Computed values

* Li<sub>16</sub>Ca<sub>6</sub>Pd<sub>7</sub> (Fm-3m, #225): DFT-r2SCAN computed VBM–CBM gap 0.00 eV
* Ga2SnGeTe2 (R3m): DFT-HSE06 computed VBM–CBM gap 0.69 eV